When an O atom (bonded to 2 In and 1 Zn; to 3 In without the defect; 3.31 Å from the defect) at interstitial H (charge -1; as a hydroxyl; nearest metals Ga at 2.5 Å, Zn at 2.7 Å, In at 2.8 Å, In at 3.1 Å and In at 3.1 Å) in low-density a-InGaZnO4 model with ρ = 4.75 g·cm⁻³ is calculated with LAK on r2SCAN geometries (remark: such values missed their lab check; a learned potential made the glass; metals trap two of the electrons, and in HSE06 such forms are almost never as stable as charge +1; includes a lasting rearrangement of the glass), the quadrupole coupling C_Q of ¹⁷O is 3.82 MHz.